Calculated properties

RuAu (#164) by r²SCAN => DOS near EF (about ±0.2 eV) 0.740 states/eV per atom, mean Fermi speed 4.962 10⁵ m/s, direction-averaged ωp 6.160 eV, basal-plane Drude plasma energy ħω_p 7.047 eV, ħω_p,c 3.811 eV, ρ0λ averaged over transport directions 7.880 10⁻¹⁶ Ω m²
Sn2Si3C3 (Pm), -0.5% biaxial strain in the (100) plane by r²SCAN (remark: without LO-TO splitting) => maximum zone-center phonon frequency (no LO-TO splitting) 989 cm^-1
Zr2CuZn6 (P6/mmm) by PET-OMAD-S (machine-learned potential) (remark: without LO-TO splitting) => maximum zone-center phonon frequency (no LO-TO splitting) 252 cm^-1
c-Zr3N4 (I-43d), +1% biaxial strain in the (110) plane by GAM => strain energy 1.015 meV atom⁻¹, average in-plane normal stress (+ tensile, − compressive) 1.903 GPa
Al3BP4 (#25) by r²SCAN => calculated band gap Eg 1.28 eV
MgPb3O4 (P-43m) by MACE-MPA-0 (machine-learned potential) => volume 19.6 Å^3/atom
BaSrCa2Sb2O (#107), -1.2% biaxial strain in the (001) plane by HSE => calculated band gap Eg 1.19 eV
TlNbO3 (#160) by r2SCAN+D3(BJ) (remark: without LO-TO splitting) => maximum zone-center phonon frequency (no LO-TO splitting) 600 cm^-1